GaCl$_{3}$ adsorbate on the (101) surface of α-cristobalite SiO$_{2}$ with a single silanol coverage of 4.9 per nm², non-dissociative adsorption, θ = 0.61 nm⁻²; RPBE-D3//r²SCAN+rVV10 (remark: the same calculation in r2SCAN+rVV10 missed its lab check; counts from the monomer, though the vapour can be largely dimers); adsorption energy E$_{ads}$ (negative = exothermic): -0.97 eV